DFT results

## hexagonal Ti₄NiGaN₂ in P6̄m2
r²SCAN+rVV10 results
remark: doubtful: it includes the strain energy of another functional's geometry
formation energy: -1.24 eV/atom

## Sc4Rh3Cu in P4/mmm, (110) surface, 11.2 Å film
r2SCAN results
density of states within about 0.2 eV of the Fermi level: 0.684 states/eV per atom